Relaxed structures from a DFT study of an O vacancy near the interface of SiO2 on the polar faces of 4H-SiC (model 3)

They can include metastable forms and reference structures, such as a clean host or a free molecule. Learned potentials proposed many of the starting structures, and made any amorphous part.

A reaction's end (C91H10O61Si119), relaxed in r2SCAN:
281
Lattice="11.0972 0 0 -0.4268 11.089 0 -0.2774 0.1456 26.3739" pbc="T T T"
C 4.121 4.499 0.592
C 3.268 7.488 0.576
C 0.033 0.056 0.737
C 8.027 0.791 0.662
C 5.026 1.529 0.688
C 1.955 2.187 0.741
C 10.126 3.015 0.718
C 7.133 3.768 0.667
C 1.15 5.223 0.732
C 6.308 6.712 0.748
C 5.504 9.648 0.666
C 9.294 5.97 0.782
C 0.328 8.176 0.78
C 8.505 8.986 0.81
C 2.411 10.413 0.83
Si 3.713 2.755 1.223
Si 9.768 1.266 1.265
Si 6.734 2.031 1.299
Si 0.722 3.5 1.325
Si 8.846 4.245 1.312
Si 5.847 4.984 1.293
Si 2.862 5.742 1.252
Si 8.025 7.206 1.333
Si 5.007 7.943 1.288
Si 4.185 10.887 1.271
Si -0.108 6.459 1.357
Si 2.024 8.66 1.363
Si 10.225 9.449 1.395
Si 7.169 10.187 1.359
Si 1.621 0.547 1.609
C 9.726 1.278 3.191
C 6.724 2.023 3.19
C 3.72 2.762 3.154
C 0.744 3.499 3.219
C 8.852 4.238 3.207
C 5.856 4.981 3.185
C 2.882 5.731 3.167
C -0.1 6.46 3.241
C 8.013 7.218 3.219
C 5.006 7.942 3.187
C 7.162 10.165 3.231
C 4.166 10.89 3.188
C 2.036 8.668 3.25
C 10.173 9.427 3.273
C 1.611 0.545 3.4
Si 6.298 0.3 3.84
Si 8.436 2.51 3.83
Si 5.434 3.256 3.812
Si 2.456 4.001 3.818
Si 7.574 5.476 3.829
Si 4.581 6.216 3.821
Si 6.721 8.434 3.839
Si 3.341 1.049 3.876
Si 0.308 1.794 3.898
Si 10.562 4.737 3.852
Si 1.608 6.945 3.861
Si 9.723 7.697 3.869
Si 3.74 9.17 3.851
Si 0.764 9.888 3.935
Si 8.876 10.654 3.865
C 6.299 0.295 5.736
C 8.434 2.512 5.731
C 5.441 3.255 5.715
C 2.461 3.998 5.724
C 10.571 4.738 5.747
C 7.577 5.475 5.726
C 4.587 6.218 5.72
C 6.722 8.43 5.735
C 3.739 9.174 5.747
C 3.327 1.044 5.764
C 0.318 1.787 5.779
C 1.611 6.95 5.754
C 9.718 7.695 5.761
C 0.758 9.902 5.809
C 8.866 10.648 5.759
Si 5.865 4.984 6.343
Si 1.608 0.553 6.4
Si 9.71 1.285 6.382
Si 6.723 2.021 6.351
Si 3.74 2.772 6.365
Si 0.756 3.512 6.38
Si 8.863 4.242 6.354
Si 2.887 5.719 6.366
Si -0.097 6.464 6.38
Si 8.007 7.2 6.362
Si 5.016 7.938 6.363
Si 2.039 8.671 6.4
Si 10.141 9.416 6.406
Si 7.154 10.151 6.37
Si 4.171 10.895 6.379
C 6.722 2.016 8.238
C 3.734 2.768 8.249
C 8.871 4.245 8.238
C 5.863 4.984 8.23
C 8.013 7.202 8.246
C 1.603 0.553 8.296
C 9.716 1.28 8.259
C 0.761 3.51 8.271
C 2.884 5.72 8.256
C -0.092 6.473 8.269
C 5.015 7.937 8.252
C 2.035 8.676 8.287
C 10.142 9.42 8.298
C 7.155 10.145 8.263
C 4.163 10.893 8.263
Si 7.155 3.751 8.838
Si 10.986 0.059 8.932
Si 8.014 0.784 8.879
Si 5.004 1.535 8.88
Si 2.041 2.281 8.921
Si 10.147 3 8.88
Si 4.154 4.484 8.883
Si 1.179 5.237 8.905
Si 9.298 5.978 8.878
Si 6.307 6.711 8.864
Si 3.311 7.439 8.902
Si 0.328 8.194 8.933
Si 8.438 8.915 8.917
Si 5.442 9.662 8.891
Si 2.459 10.404 8.913
C 7.158 3.752 10.702
C 6.315 6.713 10.744
C 10.978 0.064 10.846
C 8.015 0.776 10.764
C 4.995 1.534 10.77
C 2.043 2.284 10.834
C 10.149 2.991 10.763
C 4.146 4.481 10.777
C 1.175 5.238 10.803
C 9.315 5.981 10.764
C 3.308 7.435 10.797
C 0.333 8.207 10.849
C 8.445 8.904 10.829
C 5.437 9.661 10.784
C 2.454 10.408 10.807
Si 6.723 2.023 11.304
Si 8.875 4.245 11.312
Si 5.871 4.984 11.309
Si 1.601 0.553 11.444
Si 0.738 3.513 11.419
Si 2.878 5.713 11.438
Si 8.019 7.157 11.435
Si 5.022 7.922 11.386
Si 7.153 10.142 11.402
Si 4.158 10.9 11.42
Si 9.686 1.3 11.471
Si 3.757 2.773 11.482
Si -0.086 6.476 11.455
Si 2.056 8.687 11.456
Si 10.138 9.431 11.5
C 6.718 2.002 13.117
C 8.898 4.255 13.13
C 5.853 4.989 13.127
C 1.594 0.563 13.321
C 0.715 3.525 13.302
C 5.03 7.893 13.26
C 7.14 10.121 13.279
C 4.166 10.905 13.328
C 2.881 5.708 13.359
C -0.059 6.487 13.379
C 8.023 7.111 13.364
C 2.092 8.703 13.363
C 10.139 9.447 13.447
C 9.654 1.322 13.456
C 3.777 2.782 13.485
Si 6.316 0.34 13.798
Si 4.629 6.151 13.85
Si 0.312 1.807 13.933
Si 8.284 2.667 13.892
Si 5.643 3.308 13.909
Si 10.504 4.763 13.88
Si 7.533 5.271 13.884
Si 6.738 8.357 13.851
Si 3.301 1.026 13.991
Si 2.405 3.998 13.987
Si 1.668 6.997 13.997
Si 9.713 7.68 14.008
Si 3.845 9.161 13.96
Si 0.802 9.929 13.99
Si 8.785 10.658 14.022
C 7.159 3.748 15.123
O 6.446 0.553 15.416
O 10.131 4.837 15.497
O 4.791 5.937 15.469
H 9.705 7.664 15.49
O 6.682 8.237 15.477
O 3.138 0.879 15.631
O 0.486 1.9 15.562
O 2.088 3.988 15.619
O 1.875 7.193 15.624
O 4.207 9.145 15.595
O 1.029 9.957 15.628
O 8.457 10.641 15.658
H 7.166 3.753 16.209
Si 5.522 8.734 16.497
Si 7.107 11.076 16.473
Si 1.263 2.925 16.578
Si 1.775 11.031 16.611
Si 10.47 4.943 17.072
Si 4.661 6.033 17.069
Si 1.86 6.783 17.188
O 6.283 9.929 17.292
H 1.107 0.526 17.381
O 0.5 6.014 17.392
O 7.928 1.173 17.477
H 2.238 2.416 17.532
O 0.042 3.532 17.481
O 3.134 5.857 17.528
O 5.166 7.52 17.504
O 5.484 4.851 17.778
O 2.78 10.533 17.787
O 9.293 5.512 18.035
O 1.834 7.883 18.379
Si 7.61 1.667 18.96
O 7.042 3.179 18.975
Si 5.733 4.104 19.186
Si 9.635 6.286 19.449
O 10.525 7.66 19.424
Si 2.613 10.532 19.4
O 4.483 3.176 19.629
O 6.537 0.687 19.694
Si 0.932 8.228 19.696
O 9.001 1.626 19.788
O 1.186 9.838 19.82
O 3.863 9.634 19.925
O 3.068 0.955 20.012
O 8.199 6.703 20.041
O 6.006 5.222 20.317
O 10.437 5.179 20.343
O 5.893 7.873 20.508
Si 3.849 2.179 20.748
Si 6.783 6.556 20.791
Si 4.799 8.94 21.046
O 1.392 7.621 21.138
Si 6.285 0.604 21.306
Si 9.053 1.707 21.396
O 5.011 1.523 21.67
O 2.918 3.046 21.738
O 9.423 3.203 21.836
Si 10.367 4.509 21.813
O 5.611 10.159 21.762
O 10.121 0.666 22.003
O 7.599 1.261 21.988
O 3.833 8.133 22.048
O 2.815 5.698 22.082
Si 2.486 7.276 22.284
O 0.703 4.157 22.44
O 7.097 6.373 22.374
Si 2.307 4.255 22.614
O 9.651 5.589 22.759
O 8.733 9.64 23.251
Si 8.26 5.998 23.424
Si 9.497 11.06 23.442
O 2.017 7.599 23.841
O -0.13 11.019 24.108
O 2.72 4.185 24.195
O 8.659 7.28 24.305
Si 8.052 8.744 24.416
O 9.027 0.837 24.461
O 7.798 4.897 24.486
O 6.445 8.619 24.514
O 5.294 4.157 24.595
O 7.13 2.429 24.658
O 4.075 6.413 24.748
O 3.954 9.12 24.678
O 5.958 11.105 24.657
Si 3.163 7.738 25.039
Si 3.923 4.829 25.098
Si 7.589 0.993 25.185
Si 6.767 3.882 25.188
Si 5.38 9.677 25.184
Si 0.82 0.394 25.555
O 1.361 1.969 25.694
O 8.536 9.441 25.784
O 1.743 10.549 25.778
H 4.757 1.657 25.962
H 9.881 3.184 25.994
H 0.818 5.362 26.007
H 6.05 6.856 26.027
H 9.052 6.128 26.067
H 0.05 8.333 26.056

A reaction's end (C91H10O61Si119), relaxed in HSE06:
281
Lattice="11.0972 0 0 -0.4268 11.089 0 -0.2774 0.1456 26.3739" pbc="T T T"
C 4.112 4.506 0.63
C 3.274 7.491 0.588
C 8.031 0.8 0.674
C 5.024 1.534 0.711
C 10.127 3.021 0.736
C 7.123 3.773 0.68
C 5.506 9.656 0.682
C 0.038 0.062 0.756
C 1.955 2.19 0.758
C 1.151 5.229 0.756
C 9.292 5.975 0.793
C 6.309 6.718 0.769
C 0.332 8.18 0.799
C 8.512 8.988 0.82
C 2.41 10.419 0.839
Si 9.771 1.272 1.282
Si 6.733 2.035 1.316
Si 3.71 2.758 1.252
Si 0.724 3.505 1.347
Si 8.842 4.25 1.322
Si 5.842 4.991 1.315
Si 2.86 5.751 1.279
Si 5.009 7.95 1.305
Si 4.185 10.892 1.291
Si -0.109 6.463 1.374
Si 8.027 7.212 1.353
Si 2.029 8.665 1.377
Si 10.229 9.453 1.415
Si 7.175 10.192 1.369
Si 1.624 0.551 1.63
C 9.73 1.281 3.204
C 6.727 2.027 3.203
C 3.721 2.766 3.174
C 0.747 3.504 3.236
C 8.852 4.242 3.216
C 5.858 4.986 3.201
C 2.883 5.738 3.187
C 8.016 7.221 3.236
C 5.008 7.947 3.201
C 7.167 10.168 3.241
C 4.168 10.893 3.203
C -0.099 6.465 3.256
C 2.04 8.671 3.263
C 10.178 9.431 3.289
C 1.615 0.548 3.418
Si 6.302 0.302 3.849
Si 8.44 2.514 3.838
Si 5.437 3.261 3.823
Si 2.458 4.007 3.833
Si 7.576 5.48 3.84
Si 4.583 6.222 3.836
Si 6.723 8.437 3.849
Si 3.345 1.052 3.891
Si 0.311 1.798 3.91
Si 10.564 4.741 3.862
Si 1.609 6.95 3.875
Si 9.726 7.701 3.883
Si 3.743 9.173 3.864
Si 0.769 9.89 3.949
Si 8.88 10.657 3.875
C 6.304 0.296 5.74
C 8.44 2.515 5.734
C 5.446 3.259 5.72
C 2.465 4.004 5.734
C 7.581 5.478 5.734
C 4.589 6.22 5.73
C 6.723 8.43 5.742
C 3.333 1.048 5.774
C 0.324 1.791 5.787
C 10.575 4.743 5.754
C 1.613 6.954 5.766
C 9.722 7.698 5.771
C 3.742 9.176 5.757
C 0.764 9.903 5.82
C 8.872 10.65 5.765
Si 6.727 2.025 6.348
Si 5.869 4.987 6.349
Si 1.615 0.555 6.405
Si 9.716 1.287 6.382
Si 3.745 2.777 6.369
Si 0.761 3.517 6.385
Si 8.867 4.246 6.356
Si 2.89 5.724 6.376
Si -0.093 6.468 6.389
Si 8.011 7.203 6.367
Si 5.017 7.939 6.372
Si 2.044 8.671 6.412
Si 10.147 9.417 6.413
Si 7.159 10.15 6.369
Si 4.175 10.896 6.383
C 6.727 2.02 8.228
C 3.74 2.774 8.247
C 8.877 4.249 8.235
C 5.868 4.986 8.233
C 8.019 7.203 8.249
C 1.611 0.554 8.296
C 9.722 1.28 8.255
C 0.767 3.515 8.271
C 2.888 5.726 8.265
C -0.085 6.476 8.278
C 5.014 7.934 8.259
C 2.04 8.675 8.3
C 10.151 9.419 8.302
C 7.162 10.14 8.255
C 4.168 10.891 8.262
Si 7.163 3.754 8.832
Si 10.995 0.058 8.928
Si 8.014 0.782 8.856
Si 5.01 1.536 8.867
Si 2.047 2.284 8.914
Si 10.152 3.004 8.87
Si 4.158 4.491 8.884
Si 1.186 5.241 8.912
Si 9.305 5.979 8.879
Si 6.313 6.713 8.865
Si 3.312 7.439 8.924
Si 0.335 8.196 8.948
Si 8.449 8.915 8.918
Si 5.45 9.657 8.883
Si 2.463 10.402 8.916
C 8.009 0.768 10.724
C 5.002 1.532 10.747
C 10.156 2.992 10.747
C 7.171 3.755 10.694
C 6.323 6.716 10.74
C -0.108 0.065 10.835
C 2.054 2.289 10.816
C 4.152 4.491 10.774
C 1.183 5.243 10.809
C 9.325 5.983 10.761
C 3.303 7.434 10.834
C 8.461 8.904 10.828
C 5.448 9.649 10.766
C 2.461 10.406 10.809
C 0.342 8.208 10.868
Si 6.729 2.02 11.271
Si 8.891 4.247 11.307
Si 5.881 4.986 11.296
Si 1.613 0.563 11.429
Si 9.671 1.292 11.415
Si 0.748 3.515 11.401
Si 8.03 7.157 11.429
Si 5.029 7.919 11.389
Si 7.161 10.138 11.378
Si 4.178 10.89 11.389
Si 3.771 2.778 11.456
Si 2.879 5.703 11.474
Si -0.081 6.475 11.465
Si 2.055 8.699 11.498
Si 10.154 9.438 11.511
C 6.726 1.998 13.078
C 8.924 4.257 13.13
C 5.866 4.991 13.11
C 1.615 0.599 13.307
C 9.613 1.303 13.333
C 0.725 3.518 13.275
C 5.035 7.884 13.263
C 7.147 10.113 13.251
C 4.198 10.883 13.274
C 3.814 2.782 13.42
C 2.873 5.679 13.435
C -0.057 6.482 13.386
C 8.035 7.107 13.35
C 2.086 8.73 13.439
C 10.158 9.463 13.467
Si 6.333 0.336 13.762
Si 0.239 1.8 13.819
Si 8.291 2.657 13.843
Si 6.751 8.354 13.827
Si 3.372 1.032 13.906
Si 5.66 3.303 13.868
Si 10.537 4.745 13.897
Si 7.546 5.265 13.866
Si 4.643 6.14 13.858
Si 2.41 3.903 14.02
Si 1.651 6.999 14.035
Si 9.72 7.684 14.006
Si 3.864 9.164 13.971
Si 8.784 10.667 13.984
Si 0.804 10.012 14.063
C 7.169 3.73 15.086
O 6.457 0.561 15.376
O 0.06 1.877 15.429
O 3.428 0.862 15.535
O 10.289 4.748 15.537
O 4.871 5.93 15.469
H 9.696 7.65 15.488
O 6.737 8.259 15.451
O 2.11 3.575 15.64
O 4.251 9.13 15.602
O 8.467 10.694 15.619
O 1.743 7.2 15.673
O 0.965 10.32 15.7
H 7.173 3.723 16.17
Si 7.12 11.11 16.437
Si 2.242 0.383 16.544
Si 1.143 2.486 16.476
Si 5.586 8.738 16.478
Si 10.628 4.749 17.118
Si 4.734 6.048 17.063
Si 1.858 6.766 17.225
O 6.322 9.95 17.262
O 7.909 1.207 17.454
O 0.18 3.304 17.52
O 0.647 5.803 17.516
O 3.202 5.94 17.491
O 5.28 7.518 17.49
O 5.477 4.832 17.804
O 2.463 10.845 17.874
O 9.414 5.326 18.04
O 1.782 7.884 18.395
Si 7.597 1.662 18.95
O 7.021 3.168 19.016
Si 5.705 4.084 19.217
Si 9.612 6.207 19.415
O 10.49 7.591 19.399
H 1.542 4.125 19.527
H 2.227 4.41 19.544
Si 2.475 10.597 19.468
O 6.524 0.676 19.667
O 4.459 3.149 19.67
Si 0.872 8.201 19.712
O 8.992 1.588 19.772
O 3.771 9.669 19.844
O 8.127 6.652 19.86
O 1.095 9.815 19.872
O 2.978 0.965 20.192
O 5.96 5.213 20.341
O 10.35 5.177 20.433
O 5.83 7.866 20.429
Si 6.759 6.57 20.71
Si 3.84 2.186 20.833
Si 4.727 8.941 20.948
O 1.324 7.596 21.158
Si 6.278 0.577 21.274
Si 9.054 1.647 21.379
O 5.044 1.522 21.684
O 5.552 10.134 21.683
O 9.415 3.134 21.837
O 2.975 3.06 21.865
Si 10.328 4.455 21.87
O 10.134 0.625 21.996
O 7.61 1.176 21.965
O 3.771 8.144 21.964
O 2.774 5.701 22.114
O 7.168 6.453 22.276
Si 2.449 7.28 22.282
O 0.687 4.116 22.447
Si 2.278 4.266 22.669
O 9.609 5.459 22.885
O 8.777 9.628 23.275
Si 8.213 6.012 23.417
Si 9.515 11.057 23.453
O 2.042 7.61 23.851
O -0.116 11.054 24.125
O 2.641 4.236 24.26
O 8.663 7.28 24.289
Si 8.078 8.746 24.433
O 9.025 0.818 24.464
O 7.587 5.002 24.477
O 6.473 8.654 24.535
O 5.199 4.03 24.649
O 7.195 2.465 24.666
O 3.984 9.102 24.684
O 5.95 11.133 24.683
O 4.092 6.392 24.773
Si 3.188 7.727 25.049
Si 3.887 4.816 25.14
Si 7.596 1.011 25.194
Si 6.707 3.879 25.202
Si 5.393 9.693 25.202
Si 0.827 0.406 25.579
O 1.369 1.975 25.732
O 8.566 9.414 25.811
O 1.747 10.563 25.805
H 4.75 1.664 25.988
H 9.888 3.187 26.013
H 0.823 5.366 26.032
H 6.054 6.86 26.049
H 9.046 6.143 26.077
H 0.053 8.337 26.077

A reaction's end (C91H10O61Si119), relaxed in HSE06:
281
Lattice="11.0972 0 0 -0.4268 11.089 0 -0.2774 0.1456 26.3739" pbc="T T T"
C 4.114 4.496 0.607
C 3.266 7.487 0.589
C 8.026 0.791 0.68
C 5.023 1.528 0.707
C 10.123 3.015 0.738
C 7.129 3.768 0.683
C 5.501 9.648 0.686
C 0.032 0.057 0.755
C 1.951 2.185 0.753
C 1.147 5.222 0.751
C 9.29 5.971 0.797
C 6.305 6.712 0.767
C 0.327 8.175 0.798
C 8.506 8.982 0.819
C 2.405 10.415 0.836
Si 3.708 2.753 1.242
Si 9.766 1.267 1.284
Si 6.731 2.03 1.316
Si 0.721 3.499 1.345
Si 8.843 4.246 1.328
Si 5.841 4.983 1.308
Si 2.859 5.742 1.268
Si 5.004 7.943 1.305
Si 4.181 10.887 1.288
Si -0.111 6.458 1.373
Si 8.022 7.207 1.353
Si 2.023 8.661 1.377
Si 10.223 9.449 1.413
Si 7.169 10.184 1.373
Si 1.62 0.547 1.627
C 9.724 1.277 3.205
C 6.723 2.023 3.203
C 3.718 2.762 3.168
C 0.742 3.499 3.235
C 8.85 4.238 3.22
C 5.853 4.981 3.197
C 2.881 5.731 3.179
C 8.011 7.217 3.235
C 5.004 7.943 3.2
C 7.161 10.164 3.243
C 4.164 10.89 3.201
C -0.102 6.46 3.255
C 2.036 8.668 3.262
C 10.172 9.428 3.287
C 1.61 0.545 3.416
Si 6.297 0.299 3.849
Si 8.434 2.51 3.84
Si 5.432 3.256 3.822
Si 2.455 4.002 3.829
Si 7.571 5.476 3.839
Si 4.579 6.217 3.832
Si 6.719 8.434 3.85
Si 3.34 1.049 3.888
Si 0.306 1.794 3.909
Si 10.56 4.737 3.862
Si 1.607 6.945 3.87
Si 9.722 7.698 3.88
Si 3.739 9.171 3.862
Si 0.763 9.887 3.946
Si 8.874 10.654 3.876
C 6.298 0.295 5.741
C 8.434 2.512 5.737
C 5.44 3.255 5.721
C 2.46 3.999 5.731
C 7.576 5.475 5.733
C 4.586 6.218 5.727
C 6.721 8.431 5.741
C 3.327 1.045 5.772
C 0.317 1.787 5.787
C 10.57 4.739 5.754
C 1.61 6.951 5.76
C 9.718 7.696 5.768
C 3.738 9.175 5.754
C 0.758 9.902 5.817
C 8.865 10.649 5.766
Si 5.864 4.984 6.346
Si 1.608 0.553 6.404
Si 9.71 1.285 6.385
Si 6.722 2.021 6.354
Si 3.74 2.772 6.369
Si 0.756 3.513 6.384
Si 8.862 4.243 6.357
Si 2.886 5.72 6.37
Si -0.097 6.465 6.383
Si 8.006 7.201 6.364
Si 5.015 7.939 6.367
Si 2.039 8.671 6.404
Si 10.14 9.416 6.411
Si 7.154 10.151 6.374
Si 4.17 10.895 6.383
C 6.722 2.016 8.238
C 3.733 2.769 8.249
C 8.872 4.246 8.238
C 5.863 4.984 8.23
C 8.013 7.202 8.245
C 1.603 0.554 8.297
C 9.716 1.28 8.259
C 0.761 3.511 8.272
C 2.884 5.721 8.257
C -0.091 6.474 8.269
C 5.014 7.938 8.252
C 2.035 8.677 8.289
C 10.142 9.421 8.299
C 7.155 10.145 8.263
C 4.163 10.893 8.263
Si 7.155 3.752 8.832
Si 10.986 0.059 8.931
Si 8.014 0.785 8.875
Si 5.003 1.535 8.877
Si 2.041 2.282 8.92
Si 10.147 3 8.876
Si 4.154 4.484 8.881
Si 1.179 5.237 8.903
Si 9.299 5.979 8.874
Si 6.308 6.712 8.86
Si 3.311 7.44 8.9
Si 0.328 8.195 8.932
Si 8.439 8.915 8.915
Si 5.442 9.663 8.889
Si 2.459 10.404 8.912
C 7.16 3.753 10.693
C 6.316 6.715 10.735
C 10.978 0.066 10.841
C 8.017 0.776 10.756
C 4.995 1.535 10.763
C 2.044 2.286 10.829
C 10.15 2.991 10.756
C 4.145 4.482 10.77
C 1.176 5.24 10.797
C 9.317 5.983 10.756
C 3.308 7.436 10.792
C 0.334 8.208 10.844
C 8.446 8.903 10.822
C 5.438 9.662 10.778
C 2.455 10.409 10.802
Si 6.724 2.023 11.289
Si 8.877 4.246 11.298
Si 5.872 4.985 11.294
Si 1.602 0.555 11.434
Si 0.738 3.515 11.41
Si 2.879 5.714 11.431
Si -0.085 6.478 11.447
Si 8.02 7.157 11.425
Si 5.024 7.922 11.375
Si 2.058 8.689 11.449
Si 7.155 10.143 11.39
Si 4.159 10.902 11.413
Si 9.686 1.302 11.463
Si 3.759 2.774 11.476
Si 10.139 9.432 11.491
C 6.719 2.001 13.099
C 8.902 4.257 13.114
C 5.854 4.991 13.108
C 5.033 7.892 13.246
C 1.594 0.566 13.308
C 0.716 3.528 13.291
C 8.025 7.107 13.348
C 7.142 10.12 13.264
C 4.169 10.907 13.319
C 9.651 1.326 13.442
C 2.881 5.71 13.351
C -0.057 6.49 13.365
C 2.096 8.706 13.353
C 10.141 9.45 13.432
C 3.783 2.784 13.473
Si 6.321 0.341 13.783
Si 4.631 6.151 13.835
Si 6.742 8.355 13.83
Si 0.311 1.81 13.916
Si 8.283 2.67 13.87
Si 5.646 3.31 13.886
Si 10.506 4.768 13.869
Si 7.535 5.269 13.861
Si 3.85 9.162 13.946
Si 3.301 1.028 13.978
Si 2.407 3.997 13.973
Si 1.669 7 13.987
Si 9.713 7.682 13.989
Si 0.804 9.933 13.976
Si 8.787 10.66 14.004
C 7.159 3.75 15.094
O 6.46 0.557 15.398
O 0.482 1.901 15.543
O 10.131 4.853 15.485
O 4.799 5.933 15.451
H 9.699 7.67 15.47
O 6.695 8.234 15.453
O 3.134 0.884 15.616
O 2.09 3.979 15.601
O 1.867 7.2 15.613
O 4.223 9.14 15.576
O 1.03 9.966 15.611
O 8.464 10.643 15.638
H 7.163 3.755 16.178
Si 5.538 8.727 16.472
Si 7.117 11.074 16.453
Si 1.259 2.923 16.557
Si 1.764 11.045 16.595
Si 4.669 6.034 17.048
Si 10.476 4.952 17.058
Si 1.862 6.794 17.177
O 6.296 9.923 17.264
H 1.089 0.539 17.356
O 0.51 6.014 17.383
O 7.935 1.162 17.466
H 2.229 2.41 17.515
O 0.042 3.537 17.456
O 3.142 5.879 17.507
O 5.188 7.514 17.478
O 5.476 4.845 17.763
O 2.759 10.552 17.78
O 9.309 5.519 18.031
O 1.831 7.884 18.376
Si 7.612 1.661 18.945
O 7.039 3.169 18.95
Si 5.737 4.1 19.168
Si 9.636 6.296 19.444
O 10.531 7.663 19.425
Si 2.607 10.541 19.392
O 4.487 3.181 19.625
O 6.538 0.688 19.679
Si 0.936 8.233 19.695
O 9 1.612 19.778
O 1.185 9.842 19.814
O 3.855 9.641 19.915
O 3.065 0.963 20.008
O 8.197 6.724 20.018
O 6.025 5.222 20.289
O 10.418 5.194 20.356
O 5.883 7.868 20.504
Si 3.85 2.185 20.741
Si 6.787 6.559 20.772
Si 4.794 8.945 21.031
O 1.398 7.634 21.139
Si 6.284 0.607 21.287
Si 9.055 1.693 21.384
O 5.011 1.523 21.654
O 2.928 3.059 21.733
O 5.611 10.163 21.738
O 9.447 3.182 21.814
Si 10.366 4.501 21.812
O 10.107 0.648 22.009
O 7.596 1.266 21.969
O 3.83 8.148 22.041
O 2.813 5.71 22.087
Si 2.49 7.288 22.285
O 0.711 4.162 22.425
O 7.108 6.361 22.35
Si 2.311 4.264 22.61
O 9.641 5.546 22.784
O 8.757 9.629 23.278
Si 8.248 5.985 23.422
Si 9.495 11.06 23.456
O 2.033 7.604 23.845
O -0.132 11.05 24.124
O 2.717 4.189 24.191
O 8.65 7.269 24.295
Si 8.062 8.736 24.433
O 9.012 0.822 24.472
O 7.759 4.907 24.492
O 6.457 8.632 24.536
O 5.277 4.131 24.62
O 7.137 2.43 24.677
O 3.965 9.109 24.696
O 5.948 11.11 24.685
O 4.073 6.403 24.767
Si 3.913 4.821 25.111
Si 3.17 7.731 25.05
Si 7.582 0.993 25.203
Si 6.755 3.879 25.204
Si 5.384 9.677 25.206
Si 0.817 0.404 25.576
O 1.36 1.973 25.727
O 8.549 9.409 25.809
O 1.738 10.561 25.803
H 4.754 1.656 25.983
H 9.88 3.184 26.015
H 0.814 5.359 26.027
H 6.047 6.859 26.046
H 9.042 6.134 26.082
H 0.048 8.333 26.075
